First-principles data

Formula, Space group, Case, Functional, Remark, Result
AgBiMo2O8, I-4, "Pb substituting for Ag, 1 in 4", DFT-PBEsol, doubtful, net magnetic moment of the simulation cell (spin only) 1 μB
ZnMnS2, "P3m1, #156", "copper at the manganese position (site 2 of 2), 25% Cu-doped", DFT-PBE, -, net magnetic moment of the simulation cell (spin only) 14.08 μB; largest local magnetic moment (spin contribution) 4.016 μB
GeSn5N8, "F-43m, #216", "antimony at the tin position (4-fold site), 20% Sb-doped", r2SCAN+D3(BJ), doubtful, net magnetic moment of the simulation cell (spin only) 0.190 μB; largest local magnetic moment (spin contribution) 0.032 μB
B2 cesium iodide, -, "neutral copper interstitial, supercell of 32 atoms", DFT-PBE, -, net magnetic moment of the simulation cell (spin only) 0.999 μB; largest local magnetic moment (spin contribution) 0.229 μB
ReAg2Cl6, "R-3, #148", "neutral antisite silver on the rhenium sublattice, supercell of 36 atoms", rVV10, not the ground state, net magnetic moment of the simulation cell (spin only) 6 μB; largest local magnetic moment (spin contribution) 1.290 μB
GaAlN2, "P3m1, #156", "lead at the gallium position (site 1 of 2), 1 in every 8 substituted", TPSS, "doubtful: the moment doesn't fit the electron count, so bands are partly filled on this k-mesh", net magnetic moment of the simulation cell (spin only) 0.875 μB; largest local magnetic moment (spin contribution) 0.188 μB
Li2S, Immm, "Cl substituting for S, under +3.6% of biaxial strain in the (110) plane, 1 in 16", PBE+D3(BJ), doubtful, net magnetic moment of the simulation cell (spin only) 0.000 μB; largest local magnetic moment (spin contribution) 0.000 μB
Si3C5, "P-43m, #215", "aluminum at the carbon position (next to 1 C), 1 in every 40 substituted", DFT-PBEsol, "doubtful: the moment doesn't fit the electron count, so bands are partly filled on this k-mesh", net magnetic moment of the simulation cell (spin only) 0.778 μB; largest local magnetic moment (spin contribution) 0.026 μB
zinc-blende gallium arsenide, -, "neutral antisite gallium on the arsenic sublattice, supercell of 32 atoms", DFT-PBE, "doubtful: the moment doesn't fit the electron count, so bands are partly filled on this k-mesh", net magnetic moment of the simulation cell (spin only) 0.889 μB; largest local magnetic moment (spin contribution) 0.223 μB
CaSnF6, "R-3, #148", "antimony at the tin position, 1 in every 4 substituted", DFT-PBE, -, net magnetic moment of the simulation cell (spin only) 1 μB; largest local magnetic moment (spin contribution) 0.314 μB
Sn3GeO8, "Immm, #71", "neutral tin vacancy (site 2 of 2), supercell of 24 atoms", DFT-PBE, -, net magnetic moment of the simulation cell (spin only) 3.986 μB; largest local magnetic moment (spin contribution) 0.510 μB
GaAl3In2N6, "P3m1, #156", "cadmium at the gallium position, 1 in every 4 substituted", DFT-PBE, doubtful, net magnetic moment of the simulation cell (spin only) 0.250 μB; largest local magnetic moment (spin contribution) 0.051 μB
BaPbTi2O6, "Pmm2, #25", "nitrogen at the oxygen position (site 4 of 4), 8.33% N-doped", DFT-PBE, -, net magnetic moment of the simulation cell (spin only) 1 μB; largest local magnetic moment (spin contribution) 0.257 μB
layered perovskite potassium tetrafluoronickelate(II), -, "neutral nickel vacancy, supercell of 28 atoms", WC, -, net magnetic moment of the simulation cell (spin only) 0.000 μB; largest local magnetic moment (spin contribution) 1.366 μB
Y3Al2InN6, "P31m, #157", "oxygen at the nitrogen position (next to 1 In and 3 Y), 16.7% O-doped", DFT-PBE, "doubtful: the moment doesn't fit the electron count, so bands are partly filled on this k-mesh", net magnetic moment of the simulation cell (spin only) 0.665 μB; largest local magnetic moment (spin contribution) 0.277 μB
YInAlGaO6, R3, "Zn substituting for In, 1 in 4", DFT-PBEsol, -, net magnetic moment of the simulation cell (spin only) 1 μB; largest local magnetic moment (spin contribution) 0.105 μB